Calculated properties

one argon atom introduced into the amorphous MoN structure, in one cell, at the most stable site, with nearby atoms Mo 2.82, Mo 2.86, N 2.92, N 2.96, N 3.10, N 3.21, N 3.23, Mo 3.31, Mo 3.35, Mo 3.39, Mo 3.43 Å away; r2SCAN (remark: a most stable site has a host atom moved to another place, and a lower one may have been missed; a learned potential made the glass); Ar vib. freq. (lowest of 3, fixed host) 77 cm⁻¹; ν2 of Ar (fixed host, ν1 ≤ ν2 ≤ ν3) 144 cm⁻¹; highest of the three local vibrational mode (LVM) frequencies of Ar in the frozen host 207 cm⁻¹